[r²SCAN+rVV10] FePd3 [R-3m], (11-20) surface, 6.8 Å film: density of states within about 0.2 eV of the Fermi level = 0.796 states/eV per atom, spin polarisation near the Fermi level = -43.30 %, largest spin moment on one atom = 3.457 μB
[PBEsol] Zn2As2O7 [P-1, #2]: energy of formation = -1.36 eV/atom
[MACE-MPA-0 (machine-learned potential)] (010)-oriented ordered NaCl0.8Br0.2 surface [C2/m, #12], 6.0 Å film: surface energy = 0.37 J/m2
[PBEsol] ordered InAs0.2Sb0.8 [Imm2, #44]: volume = 33.3 Å³/atom
[MS-B86bl] Pt4NiCu5, (100)-oriented slab, about 13 Å thick (on the ordered crystal's own axes): density of states within about 0.2 eV of the Fermi level = 0.608 states/eV per atom, spin polarisation near the Fermi level = -17.53 %, largest spin moment on one atom = 1.010 μB
[PBEsol] Ca2Pt2Ga [P-1, #2], gallium-site lithium, 1 in 6: substitution energy = 1.06 eV
[WC] BiTaO4 [Cm], (010) surface, 3.9 Å film: electron affinity = 3.20 eV
[PBEsol] ordered Cs0.75Rb0.25BaAs0.5Sb0.5 [I4mm, #107] (remark: doubtful: two programs disagree under PBEsol): hole mass (harmonic mean over directions) = 0.919 m_e
[r2SCAN] HfRh4NiZn2 [P4/mmm, #123], neutral zinc-on-rhodium antisite defect, 32-atom cell: density of states within about 0.4 eV of the Fermi level = 0.450 states/eV per atom, spin polarisation near the Fermi level = -34.51 %, net spin moment of the cell = 6.605 μB, largest spin moment on one atom = 1.091 μB
[PBEsol] (10-11)-oriented In8GaSn6 surface [R-3, #148], 13.6 Å film: work function = 4.02 eV
[PBEsol] NbWMo6 [P4/mmm, #123], neutral molybdenum-on-niobium antisite defect, 32-atom cell: density of states within about 0.4 eV of the Fermi level = 0.552 states/eV per atom
[PBEsol] Sr4Pt3Ga [Pmm2, #25], neutral gallium-on-platinum antisite defect (next to 2 Ga), 32-atom cell: density of states within about 0.4 eV of the Fermi level = 0.482 states/eV per atom
[HSE06] La2ScRh4P3 [P-4m2, #115]: density of states within about 0.4 eV of the Fermi level = 0.359 states/eV per atom
[PBEsol+DMFT] Ti2Fe3Sb2 [R3m, #160], neutral interstitial hydrogen, 28-atom cell: largest lasting moment of a d shell in the paramagnet = 0.476 μB, largest instantaneous moment of a d shell = 1.639 μB
[AM05] VNi5In [P4/mmm, #123], nickel-site zinc (10-fold site), 1 in 20: density of states within about 0.4 eV of the Fermi level = 0.778 states/eV per atom
[HSE06] NiB [I41/amd, #141]: computed band gap = 0.00 eV; vs experiment: NiB (Cmcm): band gap = 0 eV (metallic, no gap)
[PBEsol+DMFT] TiAu2Al [P4/mmm, #123]: largest lasting moment of a d shell in the paramagnet = 0.577 μB, largest instantaneous moment of a d shell = 1.726 μB, mass enhancement of the quasiparticles = 1.503
[PET-OMAD-S (machine-learned potential)] ordered ZrIn0.5Al0.5 [P4/mmm, #123] (remark: without LO-TO splitting): top optical phonon = 320 cm-1
[HSE06] NiAs-type AlAs, arsenic-site nitrogen, 1 in 24: substitution energy = 0.34 eV
[r2SCAN] VPd2Au2 [I4/mmm, #139], neutral vanadium-on-gold antisite defect, 25-atom cell: mean outward shift of the defect site's first shell of neighbours = -0.043 Å, largest shift of a host atom = 0.054 Å
[r2SCAN] La2YSn [P4/mmm, #123], neutral yttrium-site vacancy, 32-atom cell, from the pure elements: defect formation energy = 1.03 eV
[MS-PBEl] (11-20)-oriented RuCo2PtAl4 surface [R-3m, #166], 4.1 Å film (remark: doubtful): work function = 4.59 eV
[PBEsol] Ta2NbW5 [I4/mmm, #139] (remark: without LO-TO splitting): top optical phonon = 258 cm-1
[optB88-vdW] Ca2HFBr2 [P-4m2]: bulk modulus = 30 GPa